First-principles data

PBEsol gives CsRb2KH4 in P4/mmm, #123 (remark: doubtful: the cell and its end members may not have kept one structure) an excess enthalpy over a mechanical mixture of Pm-3m Rb3KH4 and Pm-3m Cs3KH4 of 7.802 meV atom⁻¹.
rev-vdW-DF2 gives Cs2RbKH4 in P4/mmm, #123 (remark: doubtful: the cell and its end members may not have kept one structure) an excess enthalpy over a mechanical mixture of Pm-3m Rb3KH4 and Pm-3m Cs3KH4 of 20.41 meV atom⁻¹.